DFT results

According to HSE06+D3(BJ), a Hf-on-Zr substitution (site 2 of 2) in MoS$_{8}$WZr$_{2}$ [#6] (substituted fraction x = 1/8) (remark: doubtful: it includes the strain energy of another functional's geometry) has a substitution energy of 0.08 eV. At the MACE-MPA-0 (machine-learned potential) level, an Al-on-Ge substitution (site 2 of 6) in ordered Sn$_{0.3}$Ge$_{0.6}$Si$_{0.1}$ [#8] (substituted fraction x = 1/18) shows a substitution energy of 0.08 eV. According to PBEsol, Ca substituting for La in LaPd2Sb2 [Cmme] (1 in 6) has a substitution energy of 0.96 eV. At the PET-MAD-S 1.6 (machine-learned potential) level, a Mg-on-Bi substitution in Ba$_{2}$BiO$_{6}$Ta [#12] (substituted fraction x = 1/4) shows a substitution energy of -3.23 eV. At the r2SCAN level, Mg substituting for In (6-fold site) in In7Sn3 [P63mc] (1 in 28) shows a substitution energy of -0.40 eV. At the SevenNet-l3i5 (machine-learned potential) level, an In-on-Ge substitution in Ge$_{4}$N$_{8}$SiSn [#82] (substituted fraction x = 1/8) shows a substitution energy of 1.88 eV. According to r2SCAN+D3(BJ)-ATM, Zn substituting for Bi (site 2 of 2) in Sr2Bi2O5 [P21/m] (1 in 8) (remark: doubtful: it includes the strain energy of another functional's geometry) has a substitution energy of 1.48 eV. At the r2SCAN+D3(BJ)-ATM level, Pt substituting for As in CdAs2 [I4122] (1 in 16) shows a substitution energy of 1.54 eV. At the r2SCAN level, a Ta-on-vanadium substitution (site 1 of 4) in Mo$_{3}$TiV$_{8}$ [#156] (substituted fraction x = 1/24) shows a substitution energy of 0.56 eV. At the PBEsol level, a Zr-on-Ti substitution in ordered Hf$_{0.75}$Ti$_{0.25}$As [#156] (substituted fraction x = 1/4) shows a substitution energy of -0.34 eV. According to PET-OMat-S (machine-learned potential), Zr substituting for Mg in MgO2 [Pa-3] (1 in 8) has a substitution energy of -2.35 eV. At the HSE06 level, Mo substituting for Ti (next to 12 Nb and 2 Ti) in Ti3Nb13 [Amm2] (1 in 6) (remark: doubtful: it includes the strain energy of another functional's geometry) shows a substitution energy of -0.53 eV. At the r2SCAN level, an Ag-on-Mg substitution (site 2 of 2) in Mg$_{2}$SSe$_{4}$Zn$_{3}$ [#160] (substituted fraction x = 1/8) shows a substitution energy of 3.47 eV. At the PBEsol level, a F-on-O substitution (site 4 of 4) in Cl$_{2}$MgO$_{8}$ [#14] (substituted fraction x = 1/32) shows a substitution energy of -0.35 eV. At the TM level, Au substituting for Pd in Zr2PtPdAl2 [P-6m2] (1 in 6) (remark: doubtful: it includes the strain energy of another functional's geometry) shows a substitution energy of 0.33 eV. According to MACE-MPA-0 (machine-learned potential), Ta substituting for Nb in CaNb2Ir2 [I4/mmm] (1 in 10) has a substitution energy of -0.15 eV.